| Crystal | System | Functional | Remark | Result |
|---|---|---|---|---|
| reaction MoCl(NH2)(g) → MoCl(g) + NH2(g) | - | ωB97M-V//ωB97X-D3(BJ) | not checked against measurements | bond dissociation energy at 0 K 3.36 eV |
| Pca2₁ Hf0.5Zr0.5O2 with 6.25% Al on cation sites, compensated by vacancies on 1.56% of O sites | zero external stress, random alloy modelled by one Hf15Zr15Al2O63 SQS | r²SCAN+rVV10 | - | mean strain-clamped static permittivity, electronic plus ionic 25.3; εa at fixed strain (static, long axis) 20.1; low-frequency dielectric constant along [010], clamped cell 25.6; static dielectric constant along the polar c axis at fixed strain 30.2 |
| gaseous Ir(Me-amd)(CO)2 | name: dicarbonyl(N,N'-dimethylacetamidinato)iridium | binary-encounter-Bethe (BEB) theory on Hartree-Fock orbitals with an ωB97M-V threshold | not checked against measurements; Hartree-Fock's electronic state may differ from DFT's | electron-impact TICS at 8 eV 0.0827 Å²; electron-impact TICS at 10 eV 0.586 Å²; electron-impact TICS at 12 eV 1.54 Å²; electron-impact TICS at 15 eV 3.49 Å²; electron-impact TICS at 20 eV 7.87 Å²; electron-impact TICS at 30 eV 15.5 Å² |
| clean a-HfO2 surface | reaction HfCl4 → HfCl3* + Cl* at a full inhibitor layer of (dimethylamino)trimethylsilane (bound by SiMe3(NMe2) → SiC3H9* + C2H6N*; 0.8 per nm²), 1.19 nm² periodic slab, gas held at 10 Pa | transition-state theory on rev-vdW-DF2//r²SCAN+rVV10 | not checked against measurements; from a constrained structure, not a true saddle; one patch of a glass that a learned potential made; the product can fall back, so it assumes a further step that takes 1 s; with estimated vibrations | lg(r_net / s⁻¹) per site, competing pathways excluded, T = 150 °C 2.6; lg(r_net / s⁻¹) per site, competing pathways excluded, T = 250 °C 2.1; lg(r_net / s⁻¹) per site, competing pathways excluded, T = 350 °C 1.8 |
| reaction 2 Al(CH3)3(g) + MoO2F2(g) → Mo(s) + 2 AlF(g) + 2 CO(g) + 3 H2(g) + 4 CH3(g) | - | r²SCAN+rVV10//rev-vdW-DF2 | this method missed its lab check, putting depositions too far uphill | electronic energy of reaction 12.31 eV; free energy of reaction, ΔGr, at 200 °C and a partial pressure of 1 bar for each gas 6.39 eV; free energy of reaction, ΔGr, at 300 °C and a partial pressure of 1 bar for each gas 5.36 eV; free energy of reaction, ΔGr, at 400 °C and a partial pressure of 1 bar for each gas 4.33 eV |
| clean α-Al2O3(0001) | reaction AlCl3(PMe3)2* + 3 H* (on O) → Al vacancy holding 3 H + AlCl3(PMe3)2(g) at a top Al atom (originally bonded to 3 O), 1.37 nm² surface cell | rev-vdW-DF2//r²SCAN+rVV10 | not checked against measurements; a state may be metastable | ΔE_des of the etch product 2.04 eV |
| an isolated pair of neutral Co and Nb atoms | lowest electronic state found, relative to the separate atoms | scalar-relativistic Hartree-Fock | not checked against measurements | potential energy of interaction with the atoms 0.25 Å apart 11216.1 eV; potential energy of interaction with the atoms 0.3 Å apart 7272.0 eV; potential energy of interaction with the atoms 0.35 Å apart 4852.9 eV; potential energy of interaction with the atoms 0.4 Å apart 3386.3 eV; potential energy of interaction with the atoms 0.45 Å apart 2418.7 eV; potential energy of interaction with the atoms 0.5 Å apart 1764.7 eV |
| SnCl4 on clean Ge(100)-p(2×2) with buckled dimers | coverage 0.78 per nm², reacted: split into SnCl3 (on Ge) and Cl (on Ge), 1 Sn-Cl bond opened | r²SCAN+rVV10 | this method missed its lab check; other products may be lower | reactive adsorption energy E_ads vs. gas-phase adsorbate (more negative = stronger binding) -2.99 eV |
| gaseous SiMe3(NCO) | name: (isocyanato)trimethylsilane | B2GP-PLYP-D3(BJ)//ωB97X-D3(BJ) | not checked against measurements; the ion is at best metastable | VDE (anion) 1.02 eV |
| reaction Ru(PhEt)(chd)(g) + 10 H2(g) → Ru(s) + C6H6(g) + 8 CH4(g) | PhEt: ethylbenzene, chd: 1,3-cyclohexadiene | ωB97M-V with measured sublimation enthalpies | this method missed its lab check | ΔH_298K for the reaction -8.20 eV |
| the gas-phase ligand exchange SiH2I2 + Al(C2H5)3 → SiHI2CH2CH3 + AlH(C2H5)2 | - | transition-state theory with Eckart tunneling on PBE0-D3(BJ)//ωB97X-D3(BJ) | not checked against measurements | log10(k∞/cm³ molecule⁻¹ s⁻¹) at 100 °C -22.2; log10(k∞/cm³ molecule⁻¹ s⁻¹) at 200 °C -21.0; log10(k∞/cm³ molecule⁻¹ s⁻¹) at 300 °C -20.2; log10(k∞/cm³ molecule⁻¹ s⁻¹) at 400 °C -19.6 |
| bare TiN(100) | reaction Mo(cht)(CO)3 → C10H7MoO3* + H* (by C-H scission, on the surface's metal atoms; Mo(cht)(CO)3 = tricarbonyl(cycloheptatriene)molybdenum) at a full inhibitor layer of butanal (bound by butanal → C4H7O* + ½ H2; 5.6 per nm²), 1.78 nm² cell, gas at 10 Pa | transition-state theory on r²SCAN+rVV10 | not checked against measurements; a higher saddle may lie on the way; its electronic state is in doubt; with estimated vibrations | log10 of the prefactor of the reaction from the adsorbed state in s⁻¹ at 250 °C 10.8; log10[k(250 °C)/s⁻¹] for the adsorbed precursor state reacting -26.9 |